r2SCAN meta-GGA gives Ti₂DyO₅ (Pbam) (non-spin-polarized) an E_f of -3.49 eV atom⁻¹.
r2SCAN+D4 gives ZrHg₄Cl₅ (Cmmm) a minimum plasma energy over polarizations of 0.14 eV, a negative of the ratio of the real to the imaginary part of the permittivity at 633 nm of 0.00, a reflectivity at 633 nm of 43 % and a solar absorption efficiency of a flat surface of 59 %.
r2SCAN meta-GGA gives NaKB₂O₄ (R3) a decomposition energy (negative if stable) of 26 meV atom⁻¹.
anisotropic Eliashberg theory in PBEsol gives theta-Ga₂Cu a Tc obtained by solving the anisotropic Eliashberg equations of 0.1 K.
G0W0 with spin-orbit coupling predicts that SnBrF (P4/nmm) has a calculated VBM–CBM gap of 3.31 eV.
linear response in r2SCAN predicts that AgTe2 (Pa-3) has an electron-phonon coupling constant λ (r2SCAN) of 0.79.
r2SCAN+D4 gives LiCd2Br2Cl3 (P3m1) a frequency of the lowest Γ-point optical mode of 18 cm-1, an ω_max(Γ) with LO–TO splitting of 447 cm-1 and a minimum eigenvalue of the static dielectric tensor of 7.44.
a learned potential, at 300 K with vibrations, on a structure that the potential relaxed and DFT didn't predicts that HfZr5 (P-62m) has a MLIP atomic volume at room temperature with phonon contributions of 23.07 Å³ per atom.